Simulation summary

crystal	space group	case	theory	result
(110) NbAu$_{4}$ surface	I4/m	13.5 Å film	vdW-DF-C09	density of states within about 0.2 eV of the Fermi level 0.632 states/eV per atom
Ca2Pd6Ge3	P-62m	(10-10) surface, 18.9 Å film	WC	density of states within about 0.2 eV of the Fermi level 0.462 states/eV per atom
(110) ZnAl surface	P4/mmm	11.9 Å film	DFT-r2SCAN	density of states within about 0.2 eV of the Fermi level 0.357 states/eV per atom
(110) CaYS$_{2}$ surface	P4/mmm	8.3 Å film	MVS	density of states within about 0.2 eV of the Fermi level 0.266 states/eV per atom
(110) CoPt$_{3}$ surface	P4/mmm	3.8 Å film	DFT (LDA)	density of states within about 0.2 eV of the Fermi level 1.822 states/eV per atom; spin polarisation near the Fermi level -29.74 %; largest spin moment on one atom 2.045 μB
(11$\bar{2}$0) RhCo$_{5}$Ni surface	R3m	6.3 Å film	N12	density of states within about 0.2 eV of the Fermi level 1.329 states/eV per atom; spin polarisation near the Fermi level -53.65 %; largest spin moment on one atom 1.815 μB
(110) HfZr$_{2}$Cu surface	P4/mmm	11.1 Å film	mBEEF	density of states within about 0.2 eV of the Fermi level 1.232 states/eV per atom
(111) L12 TiRh$_{3}$ surface	-	8.8 Å film	r²SCAN+SOC	density of states within about 0.2 eV of the Fermi level 0.948 states/eV per atom
(110) Heusler ScCu$_{2}$Ga surface	-	6.5 Å film	r²SCAN+SOC	density of states within about 0.2 eV of the Fermi level 0.491 states/eV per atom
(11$\bar{2}$0) Rh$_{3}$Cu surface	R$\bar{3}$m	4.0 Å film	r²SCAN+SOC	density of states within about 0.2 eV of the Fermi level 1.654 states/eV per atom
La$_{2}$Ir	-	(10$\bar{1}$0) slab, about 11 Å thick, with Lu for the outermost La	DFT-HSE06	density of states within about 0.2 eV of the Fermi level 0.567 states/eV per atom
FePt2Zn	P4/mmm	(110) surface, 9.8 Å film	DFT-HSE06	density of states within about 0.2 eV of the Fermi level 0.294 states/eV per atom; spin polarisation near the Fermi level -31.79 %; largest spin moment on one atom 3.705 μB
TiVO3	P21/m	(100) surface, 9.1 Å film	DFT-HSE06	density of states within about 0.2 eV of the Fermi level 0.094 states/eV per atom; spin polarisation near the Fermi level 30.18 %; largest spin moment on one atom 2.006 μB
(101) Ir$_{3}$Ge surface	I4/mcm	6.6 Å film	DFT-HSE06	density of states within about 0.2 eV of the Fermi level 0.430 states/eV per atom
(110) CoCuAl$_{2}$ surface	Fm$\bar{3}$m	6.1 Å film	r²SCAN+rVV10	density of states within about 0.2 eV of the Fermi level 0.564 states/eV per atom
MnPdTe4	-	(010) film, about 8 Å thick ({11-20} on the underlying hexagonal axes), with Fe for the outermost Mn	DFT-r2SCAN	density of states within about 0.2 eV of the Fermi level 0.486 states/eV per atom; spin polarisation near the Fermi level 15.19 %; largest spin moment on one atom 3.260 μB